First-principles data

formula; symmetry; functional; result
SnCl4·5H2O; C2/c; r2SCAN+rVV10 shifted to the HSE06 gap; "zero-frequency electronic refractive index 1.64; optical dielectric constant 2.70; refractive index at 589 nm 1.67; static electronic birefringence 0.033; birefringence at a wavelength of 589 nm 0.037; Abbe's number 43"
Li2SrIrF8; P-1; r2SCAN shifted to the HSE06 gap; "zero-frequency electronic refractive index 1.53; optical dielectric constant 2.34; refractive index at 589 nm 1.55; static electronic birefringence 0.061; birefringence at a wavelength of 589 nm 0.073; lowest photon energy with direct absorption coefficient α_dir ≥ 1 μm⁻¹ 2.53 eV"
Na3Ba2B6O12F; P63/m; r2SCAN shifted to the HSE06 gap; "zero-frequency electronic refractive index 1.59; optical dielectric constant 2.54; refractive index at 589 nm 1.61; static electronic birefringence 0.075; birefringence at a wavelength of 589 nm 0.078; Abbe's number 70"
YCuS2; Pnma; r2SCAN shifted to the HSE06 gap; "zero-frequency electronic refractive index 2.57; optical dielectric constant 6.60; refractive index at 589 nm 2.78; static electronic birefringence 0.122; birefringence at a wavelength of 589 nm 0.187; lowest photon energy with direct absorption coefficient α_dir ≥ 1 μm⁻¹ 2.95 eV"
RbSnF5; C2/c; r2SCAN shifted to the HSE06 gap; "zero-frequency electronic refractive index 1.36; optical dielectric constant 1.84; refractive index at 589 nm 1.36; static electronic birefringence 0.013; birefringence at a wavelength of 589 nm 0.014; Abbe's number 85"
K5OBrCl2; Immm; r2SCAN+rVV10 shifted to the HSE06 gap; "zero-frequency electronic refractive index 1.57; optical dielectric constant 2.46; refractive index at 589 nm 1.60; static electronic birefringence 0.013; birefringence at a wavelength of 589 nm 0.014; lowest photon energy with direct absorption coefficient α_dir ≥ 1 μm⁻¹ 3.08 eV"
MgSnGeO5; C2/c; r2SCAN shifted to the HSE06 gap; "zero-frequency electronic refractive index 1.81; optical dielectric constant 3.26; refractive index at 589 nm 1.83; static electronic birefringence 0.015; birefringence at a wavelength of 589 nm 0.014; Abbe's number 42"
Co3Mn5O16; Cm; r2SCAN+U shifted to the HSE06 gap; "zero-frequency electronic refractive index 2.71; optical dielectric constant 7.35; refractive index at 589 nm 2.96; static electronic birefringence 0.146; birefringence at a wavelength of 589 nm 0.187; lowest photon energy with direct absorption coefficient α_dir ≥ 1 μm⁻¹ 2.80 eV"
PuO2(SeO3); P21/m; r2SCAN+rVV10 shifted to the HSE06 gap; "zero-frequency electronic refractive index 1.99; optical dielectric constant 3.98; refractive index at 589 nm 2.06; static electronic birefringence 0.055; birefringence at a wavelength of 589 nm 0.056; Abbe's number 19"
RbPaPuO6; Imma; r2SCAN shifted to the HSE06 gap; "zero-frequency electronic refractive index 2.03; optical dielectric constant 4.14; refractive index at 589 nm 2.14; static electronic birefringence 0.088; birefringence at a wavelength of 589 nm 0.163; lowest photon energy with direct absorption coefficient α_dir ≥ 1 μm⁻¹ 2.49 eV"
Fr3NaBr4; Cmmm; r2SCAN shifted to the HSE06 gap + SOC; "zero-frequency electronic refractive index 1.67; optical dielectric constant 2.79; refractive index at 589 nm 1.70; static electronic birefringence 0.002; birefringence at a wavelength of 589 nm 0.003; Abbe's number 33"
K6CdF8; Fm-3m; r2SCAN shifted to the HSE06 gap; "zero-frequency electronic refractive index 1.39; optical dielectric constant 1.93; refractive index at 589 nm 1.40; Abbe's number 88; lowest photon energy with direct absorption coefficient α_dir ≥ 1 μm⁻¹ 7.41 eV; computed absorption onset energy minus bandgap 0.60 eV"
C14H12F2MnO6; P2_1/c; r2SCAN+rVV10 shifted to the HSE06 gap; "zero-frequency electronic refractive index 1.72; optical dielectric constant 2.94; refractive index at 589 nm 1.75; static electronic birefringence 0.338; birefringence at a wavelength of 589 nm 0.373; Abbe's number 25"
KSn3Br7; C2/m; r2SCAN+rVV10 shifted to the HSE06 gap; "zero-frequency electronic refractive index 2.36; optical dielectric constant 5.58; refractive index at 589 nm 2.58; static electronic birefringence 0.217; birefringence at a wavelength of 589 nm 0.351; lowest photon energy with direct absorption coefficient α_dir ≥ 1 μm⁻¹ 2.75 eV"
C11H13N5O5; P1; r2SCAN+rVV10 shifted to the HSE06 gap; "zero-frequency electronic refractive index 1.77; optical dielectric constant 3.14; refractive index at 589 nm 1.81; static electronic birefringence 0.373; birefringence at a wavelength of 589 nm 0.419; Abbe's number 24"
NaLiHfO3; C2/c; r2SCAN shifted to the HSE06 gap; "zero-frequency electronic refractive index 1.84; optical dielectric constant 3.38; refractive index at 589 nm 1.87; static electronic birefringence 0.052; birefringence at a wavelength of 589 nm 0.056; Abbe's number 47"
CuCrHfSe4; Imma; r2SCAN shifted to the HSE06 gap; "zero-frequency electronic refractive index 3.38; optical dielectric constant 11.5; refractive index at 589 nm 3.68; static electronic birefringence 0.156; birefringence at a wavelength of 589 nm 0.415; lowest photon energy with direct absorption coefficient α_dir ≥ 1 μm⁻¹ 0.82 eV"
SrLaCuGaO5; Cc; r2SCAN shifted to the HSE06 gap; "zero-frequency electronic refractive index 2.00; optical dielectric constant 3.99; refractive index at 589 nm 2.07; static electronic birefringence 0.185; birefringence at a wavelength of 589 nm 0.250; Abbe's number 17"
weberite Na2MgScF7; -; r2SCAN shifted to the HSE06 gap; "zero-frequency electronic refractive index 1.39; optical dielectric constant 1.94; refractive index at 589 nm 1.40; static electronic birefringence 0.013; birefringence at a wavelength of 589 nm 0.013; Abbe's number 90"
Rb2BaO2; P2_1/c; r2SCAN+rVV10 shifted to the HSE06 gap; "zero-frequency electronic refractive index 1.81; optical dielectric constant 3.29; refractive index at 589 nm 1.87; static electronic birefringence 0.049; birefringence at a wavelength of 589 nm 0.058; Abbe's number 19"
Ba2HI2F; P-4m2; r2SCAN+rVV10 shifted to the HSE06 gap; "zero-frequency electronic refractive index 1.99; optical dielectric constant 3.95; refractive index at 589 nm 2.04; static electronic birefringence 0.007; birefringence at a wavelength of 589 nm 0.005; Abbe's number 25"
C14H20CuN4O12Zn; P-1; r2SCAN+rVV10 shifted to the HSE06 gap; "zero-frequency electronic refractive index 1.86; optical dielectric constant 3.46; refractive index at 589 nm 1.98; static electronic birefringence 0.460; birefringence at a wavelength of 589 nm 0.587; lowest photon energy with direct absorption coefficient α_dir ≥ 1 μm⁻¹ 3.22 eV"
C30H28F4N12O6; P-1; r2SCAN+rVV10 shifted to the HSE06 gap; "zero-frequency electronic refractive index 1.66; optical dielectric constant 2.77; refractive index at 589 nm 1.69; static electronic birefringence 0.178; birefringence at a wavelength of 589 nm 0.193; Abbe's number 32"
ordered Cs0.5Rb1.5TlF3; C2/m; r2SCAN shifted to the HSE06 gap; "zero-frequency electronic refractive index 1.64; optical dielectric constant 2.70; refractive index at 589 nm 1.67; static electronic birefringence 0.016; birefringence at a wavelength of 589 nm 0.020; Abbe's number 34"
Cr3TeI6Br; P3m1; r2SCAN+U+rVV10 shifted to the HSE06 gap; "zero-frequency electronic refractive index 2.66; optical dielectric constant 7.05; refractive index at 589 nm 3.27; static electronic birefringence 0.128; birefringence at a wavelength of 589 nm 0.136; lowest photon energy with direct absorption coefficient α_dir ≥ 1 μm⁻¹ 1.75 eV"
C9H11CdClN6O; P-1; r2SCAN+rVV10 shifted to the HSE06 gap; "zero-frequency electronic refractive index 1.72; optical dielectric constant 2.96; refractive index at 589 nm 1.76; static electronic birefringence 0.215; birefringence at a wavelength of 589 nm 0.249; Abbe's number 26"
K3AgMn2Br8; P-3m1; r2SCAN+U+rVV10 shifted to the HSE06 gap; "zero-frequency electronic refractive index 1.76; optical dielectric constant 3.10; refractive index at 589 nm 1.80; static electronic birefringence 0.038; birefringence at a wavelength of 589 nm 0.039; Abbe's number 26"
RbNaZrBr6; P-31c; r2SCAN+rVV10 shifted to the HSE06 gap; "zero-frequency electronic refractive index 1.80; optical dielectric constant 3.25; refractive index at 589 nm 1.86; static electronic birefringence 0.003; birefringence at a wavelength of 589 nm 0.004; Abbe's number 18"
Rb3CaPb2Cl9; P-3m1; r2SCAN+rVV10 shifted to the HSE06 gap; "zero-frequency electronic refractive index 1.77; optical dielectric constant 3.13; refractive index at 589 nm 1.82; static electronic birefringence 0.007; birefringence at a wavelength of 589 nm 0.008; Abbe's number 22"
YScN2; P4/mmm; r2SCAN shifted to the HSE06 gap; "zero-frequency electronic refractive index 2.99; optical dielectric constant 8.95; refractive index at 589 nm 3.24; static electronic birefringence 0.050; birefringence at a wavelength of 589 nm 0.178; lowest photon energy with direct absorption coefficient α_dir ≥ 1 μm⁻¹ 1.30 eV"
thallium iron trichloride; C2/m; r2SCAN+U+rVV10 shifted to the HSE06 gap; "zero-frequency electronic refractive index 1.89; optical dielectric constant 3.58; refractive index at 589 nm 1.94; static electronic birefringence 0.051; birefringence at a wavelength of 589 nm 0.057; Abbe's number 26"
CsV3O6(TeO3)2; P6_3; r2SCAN shifted to the HSE06 gap; "zero-frequency electronic refractive index 2.15; optical dielectric constant 4.63; refractive index at 589 nm 2.24; static electronic birefringence 0.218; birefringence at a wavelength of 589 nm 0.244; Abbe's number 19"